Computed values

reaction CH$_{2}$ClBr⁺(g) → CHClBr⁺(g) + H(g); ωB97M-V//ωB97X-D3(BJ) (remark: not checked against measurements); dissociation energy at 0 K 1.76 eV
gas-phase electron–TeBr$_{2}$ collision process yielding the TeBr⁺ fragment ion, a neutral Br atom and 2 free electrons; ωB97M-V//ωB97X-D3(BJ) (remark: not checked against measurements); thermochemical threshold energy at 0 K 10.65 eV
amorphous Si$_{3}$N$_{4}$ surface with 4.3 NH$_{2}$ nm⁻² and 4.3 NH nm⁻², tetrakis(dimethylamido)hafnium adsorbed on a full inhibitor layer of 2,2,6,6-tetramethyl-3,5-heptanedione (enol) (bound by Hthd + NH2* → C11H19O2* + NH3; 1.7 per nm²), less one molecule per cell,, 1.16 nm² cell; transition-state theory on rev-vdW-DF2//r2SCAN+rVV10 (remark: not checked against measurements; one patch of a glass that a learned potential made; the reference layer relaxed to a lower form; the slab has a lower form; with estimated vibrations); Arrhenius activation energy of molecular desorption (250 °C) 0.82 eV; log10 of the rate constant of molecular desorption in s⁻¹ (150 °C) 9.3; log10 of the rate constant of molecular desorption in s⁻¹ (250 °C) 11.2; log10 of the rate constant of molecular desorption in s⁻¹ (350 °C) 12.4
bixbyite In2O3 (Ia-3), W on In's site next to a vacancy of In, charge 0, on the In site with 6 O at 2.18 Å and the In site with 6 O at 2.13 to 2.23 Å, atom: In with 6 O at 2.09 to 2.45 Å, 3.4 Å from the defect; r2SCAN ΔSCF (remark: such values missed their lab check, which had only other elements); core-level In 3d binding-energy shift (relative to the same site in the perfect crystal) 0.34 eV; core-level In 3d binding-energy shift (relative to the mean over In's sites in the perfect crystal) 0.36 eV; initial-state part of the In 3d shift (relative to the same site in the perfect crystal) 0.36 eV; final-state (screening) part of the In 3d shift (relative to the same site in the perfect crystal) -0.02 eV
alumina, primary knock-on aluminum atom, corundum structure, bonded to 6 O, 190-atom cell at 0 K, kicked about 3° off [0001], 46° from pointing at a bonded neighbour, on a line that passes 0.1 Å from the Al atom 2.6 Å ahead, one trajectory after a recoil of 27.1 eV; r2SCAN molecular dynamics; distance of the struck atom from its site (at 36.84 fs) 0.94 Å; distance of the struck atom from its site (at 55.76 fs) 0.42 Å; distance of the struck atom from its site (at 81.05 fs) 0.35 Å; distance of the struck atom from its site (at 120.96 fs) 0.31 Å; distance of the struck atom from its site (at 180.96 fs) 0.33 Å; distance of the struck atom from its site (at 270.96 fs) 0.07 Å
gaseous RuCl2, name: ruthenium dichloride; ωB97M-V without VV10//ωB97X-D3(BJ) (remark: not checked against measurements); mean static electronic polarizability 9.79 Å³
step N$_{2}$H$_{4}$* + Cl* → NH$_{2}$NH* + HCl* on Ru(0001) with a preadsorbed Cl coverage of 6.9 nm⁻², 1.02 nm² cell; harmonic transition-state theory on r2SCAN+rVV10//rev-vdW-DF2 (remark: the same calculation in rev-vdW-DF2 missed its lab check on clean surfaces' barriers; the barrier may be too high, as the path starts above the reactants' lowest state); log10 of the forward rate constant in s⁻¹ (200 °C, per site at unit coverages) -1.6; log10 of the forward rate constant in s⁻¹ (300 °C, per site at unit coverages) 1.4; log10 of the forward rate constant in s⁻¹ (400 °C, per site at unit coverages) 3.5
Ge(001)-2×1 with all other surface sites capped by H, loss peak (mostly the symmetric Ge-H stretch of GeH3 bonded to Ge) in the infrared difference spectrum (after less before, reacting groups only, field normal to the surface, 20 cm-1 line width) of the step GeH3* → GeH* + H2(g) (at the two atoms of one dimer (Ge-GeH3 and Ge-H)), 2.6 nm² cell; r2SCAN+rVV10 (remark: not checked against measurements; this method's intensities are noisy on Si and Ge, and weak ones by twofold or more; the product may have lower forms); infrared intensity lost (per cell, as that of one line of the same height) 43 km/mol
amorphous In-Ga-Zn oxide (In:Ga:Zn = 5:1:6), O atom (bonded to 3 In at 2.09 to 2.13 Å), defect-free, quenched sample 3; r2SCAN with semicore states (remark: such values missed their lab check; a learned potential made the glass); quadrupole coupling C_Q of ¹⁷O 2.83 MHz
bare tungsten(110), reaction Hf(NEtMe)4 → C12H31HfN4* + H* (by C-H scission; Hf(NEtMe)4 = tetrakis(ethylmethylamido)hafnium) at a full inhibitor layer of aniline (bound by aniline → C6H6N* + ½ H2; 2.0 per nm²), less one molecule per cell,, 1.48 nm² cell, gas at 10 Pa; transition-state theory on optB88-vdW//r2SCAN+rVV10 (remark: not checked against measurements; an unconfirmed saddle; with estimated vibrations); Arrhenius activation energy of the reaction from the adsorbed state (250 °C) 0.34 eV; log10 of the rate constant of the reaction from the adsorbed state in s⁻¹ (250 °C) 9.8; log10 of the reverse rate constant in s⁻¹ (250 °C) 4.4; log10 of the reaction probability per collision (250 °C) 0.0
the gas-phase reaction IrCl(PF3)2 → IrCl(PF3) + PF3; CCSD(T)//PBE0-D3(BJ) (remark: not checked against measurements; spin-orbit coupling is treated only roughly); bond dissociation enthalpy at 298 K 279.1 kJ/mol
amorphous oxide with a metal composition of In:Ga:Zn = 1:1:2, Zn atom (bonded to 4 O; to 5 O without the defect; 2.23 Å from the defect) at interstitial H (charge +1; as a hydroxyl; nearest metals Zn at 2.2 Å, Zn at 2.4 Å, Zn at 2.5 Å, Ga at 2.5 Å and In at 2.7 Å); r2SCAN (remark: such values missed their lab check; a learned potential made the glass; the sign means little, as η is near 1); quadrupole coupling C_Q of ⁶⁷Zn -23.0 MHz; field-gradient asymmetry η 0.96
a free-standing (001) film of 6 cation layers cut from tetragonal (P42/nmc) ZrO2, indexed on a 3.6 × 3.6 × 5.2 Å cell, with 3 H2O taken up on each face per 26 Å² cell; r2SCAN+rVV10 (remark: not checked against measurements; the film left that phase as it relaxed, and what it became depends on the search; some molecules are loosely bound and turn easily; sensitive to the arrangement of H); magnitude of the difference between its faces' vacuum levels 0.20 eV
fluorinated β-Ga$_{2}$O$_{3}$(010), θ(F) = 11.6 nm⁻², ligand transfer F* + AlCl(CH3)2 → Cl* + AlF(CH3)2, which hands Cl to a top Ga atom (originally bonded to 3 F and 2 O), 1.37 nm² cell; r2SCAN+rVV10 (remark: the surface is metastable, as it has a lower form); Cl-Ga distance at the transition state (a bond that the reaction forms) 2.23 Å; Al-F distance at the transition state (a bond that the reaction forms) 1.76 Å; Al-Cl distance at the transition state (a bond that the reaction breaks) 2.97 Å; lower bound on the transition state's imaginary frequency 149 cm-1
twin boundary on the (33$\bar{6}$1) plane of WC-structure WC; RPBE (remark: not checked against measurements); work of separation 3.51 J/m²
the gas-phase dissociative ionization e⁻ + CI2 → CI + I⁺ + 2 e⁻; B2GP-PLYP-D3(BJ)//ωB97X-D3(BJ) (remark: this method's mean absolute error is over its lab check's limit); thermochemical threshold energy at 0 K 12.35 eV
isolated In⁰–In⁰ atom pair, lowest electronic state found, relative to the separate atoms; scalar-relativistic MP2 (remark: not checked against measurements); interaction energy (2.6 Å apart) -1.118 eV
interstitial hydrogen in amorphous indium gallium zinc oxide (In:Ga:Zn = 10:1:1), 177-atom sample no. 6, Fermi level at the conduction band minimum, against ½H2; HSE06 (remark: a learned potential made the glass; not checked against measurements; includes a lasting rearrangement of the glass); formation energy at the most stable site (charge -1, as a hydroxyl beside two trapped electrons) 1.28 eV
hexagonal lanthanum oxide, zinc replacing lanthanum, net spin 2 μB at charge +1 and 1 μB at charge 0; HSE06 (remark: the same atoms are lower as another defect; the host also self-traps holes; such energies were too low in their lab check); vertical photoionization energy (hole release from charge +1) 1.79 eV
MoO(OH)Br$_{2}$(a) → MoOBr$_{2}$(a) + OH(a) at the Si-terminated MoSi$_{2}$(112) surface, tetragonal polymorph; RPBE//rev-vdW-DF2 (remark: this method puts whole depositions too far uphill; the surface itself rearranges); reaction energy (each species adsorbed separately) -0.89 eV
iridium (Fm$\bar{3}$m, cubic), H at a vacancy trap site; RPBE on rescaled r2SCAN geometries (remark: not checked against measurements); log10 of the vacancies per host atom needed to trap half of the H (100 °C) -11.4; log10 of the vacancies per host atom needed to trap half of the H (400 °C) -6.4; log10 of the vacancies per host atom needed to trap half of the H (800 °C) -4.1
CCHCHCHC adsorbate on Al$_{3}$Ta(110), Al-terminated; r2SCAN+rVV10//rev-vdW-DF2 (remark: the same calculation in rev-vdW-DF2 missed its lab check); formation energy (against CH4(g) and H2(g)) 7.42 eV
CCHCO(a) → CHC(a) + CO(a) on the molybdenum (110) surface; rev-vdW-DF2 (remark: not checked against measurements); reaction energy (each species adsorbed separately) -0.60 eV
bare m-HfO$_{2}$($\bar{1}$11) surface, N atom (bonded to 2 C and Hf; one of 2 alike) of intact adsorbed Hf(NEtMe)4, coverage 0.76 per nm²; r2SCAN on r2SCAN+rVV10 geometries; Bader charge of N (ground state) -1.27 e; Bader charge of N (with the core hole, counting its charge) -1.20 e; adsorbate's gain of Bader electrons with the core hole (which overstates the charge transfer) 0.18; range of the initial-state N 1s shifts over the like atoms (highest less lowest) 0.35 eV